Q: What does DFT (r2SCAN) give for the N<sub>i</sub> defect in Ta<sub>2</sub>AlO<sub>6</sub> [No. 136]?
A: The binding energy of one added N atom is -0.64 eV, the volume that one added N atom takes up is -4.6 Å³ and the change of the cell's net moment with one N atom added is 3 μB.

Q: What does DFT (r2SCAN) give for the N<sub>i</sub> defect in RuSi<sub>2</sub> [No. 64]?
A: The binding energy of one added N atom is -2.11 eV, the volume that one added N atom takes up is 11.4 Å³ and the change of the cell's net moment with one N atom added is 1 μB.

Q: What does r²SCAN+rVV10 give for the N<sub>i</sub> defect in ordered Mg<sub>0.5</sub>Cd<sub>0.5</sub>Te [No. 115]?
A: The binding energy of one added N atom is -2.74 eV, the volume that one added N atom takes up is 6.6 Å³ and the change of the cell's net moment with one N atom added is 1 μB.

Task: estimate the DFT (r2SCAN) result for the N<sub>i</sub> defect in ordered W<sub>0.875</sub>Mo<sub>0.125</sub> [No. 166].
Answer: binding energy of one added N atom -1.17 eV, volume that one added N atom takes up 8.0 Å³ and change of the cell's net moment with one N atom added 0.00 μB

Q: What does DFT (r2SCAN) give for the N<sub>i</sub> defect in D022 Al<sub>3</sub>Ti?
A: The binding energy of one added N atom is 0.91 eV, the volume that one added N atom takes up is 4.1 Å³ and the change of the cell's net moment with one N atom added is 0.00 μB.

Q: What does r²SCAN+rVV10 give for the N<sub>i</sub> defect in ordered Hg<sub>0.75</sub>Cd<sub>0.25</sub>Te [No. 215]?
A: The binding energy of one added N atom is -3.48 eV and the change of the cell's net moment with one N atom added is 1 μB.

Q: What does DFT (r2SCAN) give for the N<sub>i</sub> defect in Zr<sub>8</sub>CO<sub>3</sub> [No. 12]?
A: The binding energy of one added N atom is 3.68 eV, the volume that one added N atom takes up is -0.9 Å³ and the change of the cell's net moment with one N atom added is 0.00 μB.

Q: What does DFT (r2SCAN) give for the N<sub>i</sub> defect in ordered Hf<sub>0.5</sub>Zr<sub>0.5</sub>N [No. 166]?
A: The binding energy of one added N atom is -2.29 eV, the volume that one added N atom takes up is 12.6 Å³ and the change of the cell's net moment with one N atom added is 0.00 μB.

Task: estimate the DFT (r2SCAN) result for the N<sub>i</sub> defect in PtBaSi<sub>2</sub> [No. 59].
Answer: binding energy of one added N atom 0.33 eV, volume that one added N atom takes up 15.4 Å³ and change of the cell's net moment with one N atom added 0.00 μB

Q: What does DFT (r2SCAN) give for the N<sub>i</sub> defect in Fe<sub>2</sub>RbP<sub>2</sub> [No. 139]?
A: The binding energy of one added N atom is -1.36 eV, the volume that one added N atom takes up is 10.7 Å³ and the change of the cell's net moment with one N atom added is 1 μB.

Q: What does DFT (r2SCAN) give for the N<sub>i</sub> defect in Ta<sub>2</sub>Zr<sub>2</sub>C<sub>3</sub> [No. 12]?
A: The binding energy of one added N atom is 1.98 eV, the volume that one added N atom takes up is -1.9 Å³ and the change of the cell's net moment with one N atom added is 0.00 μB.

Task: estimate the DFT (r2SCAN) result for the N<sub>i</sub> defect in o-Ni<sub>4</sub>B<sub>3</sub>.
Answer: binding energy of one added N atom -2.34 eV, volume that one added N atom takes up 9.6 Å³ and change of the cell's net moment with one N atom added 0.00 μB

Q: What does DFT (r2SCAN) give for the N<sub>i</sub> defect in Rh<sub>5</sub>W [No. 65]?
A: The binding energy of one added N atom is -1.09 eV, the volume that one added N atom takes up is 7.7 Å³ and the change of the cell's net moment with one N atom added is 0.00 μB.

Q: What does BEEF-vdW give for the N<sub>i</sub> defect in W<sub>7</sub>Ta [No. 123]?
A: The binding energy of one added N atom is -0.45 eV, the volume that one added N atom takes up is 6.5 Å³ and the change of the cell's net moment with one N atom added is 0.00 μB.

Task: estimate the DFT (PBEsol) result for the N<sub>i</sub> defect in tetragonal PtO.
Answer: binding energy of one added N atom -2.94 eV, volume that one added N atom takes up 12.6 Å³ and change of the cell's net moment with one N atom added 0.00 μB

Q: What does DFT (r2SCAN) give for the N<sub>i</sub> defect in SrBa<sub>2</sub>B<sub>18</sub> [No. 123]?
A: The binding energy of one added N atom is -1.20 eV, the volume that one added N atom takes up is 15.9 Å³ and the change of the cell's net moment with one N atom added is 0.00 μB.

Task: estimate the DFT (r2SCAN) result for the N<sub>i</sub> defect in C15 Al<sub>2</sub>Sr (remark: in a cell of 12 atoms).
Answer: binding energy of one added N atom 1.02 eV and volume that one added N atom takes up 6.2 Å³

Q: What does DFT (r2SCAN) give for the N<sub>i</sub> defect in AlZr<sub>2</sub>N [No. 194]?
A: The binding energy of one added N atom is 1.81 eV, the volume that one added N atom takes up is 3.2 Å³ and the change of the cell's net moment with one N atom added is 0.00 μB.

Task: estimate the DFT (r2SCAN) result for interstitial N in TaNi6Al [P63/mmc].
Answer: binding energy of one added N atom -0.95 eV, volume that one added N atom takes up 8.4 Å³ and change of the cell's net moment with one N atom added 0.00 μB

Task: estimate the DFT (r2SCAN) result for the N<sub>i</sub> defect in Pt<sub>2</sub>Si [No. 139].
Answer: binding energy of one added N atom -3.22 eV, volume that one added N atom takes up 7.3 Å³ and change of the cell's net moment with one N atom added 0.00 μB

Task: estimate the DFT (PBEsol) result for the N<sub>i</sub> defect in θ-TaN.
Answer: binding energy of one added N atom -4.14 eV, volume that one added N atom takes up 11.5 Å³ and change of the cell's net moment with one N atom added 0.00 μB

Task: estimate the DFT (r2SCAN) result for the N<sub>i</sub> defect in Y<sub>2</sub>Ba<sub>2</sub>O<sub>5</sub> [No. 12] (remark: with one O atom pushed out of its site).
Answer: binding energy of one added N atom -3.32 eV and volume that one added N atom takes up 5.7 Å³

Q: What does DFT (r2SCAN) give for the N<sub>i</sub> defect in CuMg<sub>4</sub> [No. 87]?
A: The binding energy of one added N atom is 1.46 eV, the volume that one added N atom takes up is -4.2 Å³ and the change of the cell's net moment with one N atom added is 0.00 μB.

Task: estimate the DFT (r2SCAN) result for interstitial N in Co14Al [P42/mnm].
Answer: binding energy of one added N atom -0.99 eV, volume that one added N atom takes up 7.1 Å³ and change of the cell's net moment with one N atom added -0.92 μB